DFT results

* wurtzite GaN [P63mc], F on N's site next to F on N's site, charge +1, spin 1/2, about C1 symmetry: DD-PBE0 on HSE06 geometries (remark: this charge is never the stable one) spin population summed over all F atoms 0.03 electrons, spin population summed over all Ga atoms 0.62 electrons, spin population summed over all N atoms 0.35 electrons